First-principles data

NaKTl<sub>2</sub>Br<sub>4</sub> (sodium potassium thallium bromide) (Cmmm, No. 65)
functional: MACE-MPA-0 (machine-learned potential)
E<sub>form</sub>: -1.39 eV per atom

KBa<sub>2</sub>SbO (P4/mmm, No. 123)
functional: MS1
E<sub>form</sub>: -1.57 eV per atom

MgBi<sub>2</sub>F<sub>8</sub> (magnesium bismuth fluoride) (C2/m, No. 12)
functional: SevenNet-l3i5 (machine-learned potential)
E<sub>form</sub>: -2.78 eV per atom

GaAl<sub>2</sub>BP<sub>4</sub> (Pm, No. 6)
functional: DFT (r2SCAN)
E<sub>form</sub>: -0.48 eV per atom